Crystal, Theory, Remark, Result
P-3m1 Mg3Sb2(0001) on F-43m GaP(111)B, r2SCAN+rVV10, -, interface separation energy 1.49 J/m2; closest atomic contact across the interface 2.50 Å; interfacial dipole energy -1.77 eV
MgS/Si0.09375Ge0.90625 on GaAs(110), HSE06 with spin–orbit coupling, this method failed a lab check: barrier for electrons, conduction band offset ΔE_c (positive if lower in the first layer) -0.497 eV
"GaSb₀.₄₃₇₅As₀.₅₆₂₅–In₀.₆₂₅Al₀.₁₈₇₅Ga₀.₁₈₇₅As heterointerface, coherently strained to (001)-oriented InP", HSE06 with spin–orbit coupling, -, conduction band offset ΔE_c (positive if lower in the first layer) -0.279 eV; valence band offset ΔE_v (positive if lower in the second layer) 0.445 eV; calculated band gap E_g of the first layer 0.690 eV; calculated band gap E_g of the second layer 0.856 eV
1L-PtS₂/1L-MoO₃, r2SCAN+rVV10 with HSE06 band edges, "unreliable, as it has next to no gap; this method failed a lab check: barrier for holes", valence band offset ΔE_v (positive if lower in the top layer) -2.579 eV
Ru (10-11)–ML PtSe₂ interface, r2SCAN+rVV10, -, work of separation without relaxation 2.145 J/m2; equilibrium interlayer distance d_eq 2.024 Å; contact work function 5.040 eV; change in E_vac after adding the 2D layer 0.036 eV
YSi–β-Ga₂O₃ (001) interface, r2SCAN with HSE06 band edges, this method failed its lab check, Schottky barrier height for electrons 0.06 eV; Schottky barrier height for holes 4.12 eV
WIr₃–6H-SiC (0001) interface, r2SCAN, -, interface energy per unit area 0.84 J/m2
film of rhombohedral Ga₂O₃ (0001) on Au (111), r2SCAN+rVV10, this method missed its lab check, electronic contribution to the film's out-of-plane dielectric constant 3.95
TiN (100)–ML BiOBr interface, r2SCAN+rVV10, -, work of separation without relaxation 0.556 J/m2; equilibrium interlayer distance d_eq 3.067 Å; contact work function 2.807 eV; change in E_vac after adding the 2D layer 1.302 eV
1T-TaSe₂–ML ZrNCl interface, r2SCAN+rVV10, -, work of separation without relaxation 0.242 J/m2; equilibrium interlayer distance d_eq 3.327 Å; contact work function 4.842 eV
Au (111)/BaO-terminated BaZrO₃ (001) (cubic perovskite structure), r2SCAN+rVV10, -, interlayer distance at the interface 2.97 Å
Rh (111)/ZrO₂ (−111) (baddeleyite structure), r2SCAN+rVV10 with HSE06 band edges, -, Schottky barrier height for electrons 2.02 eV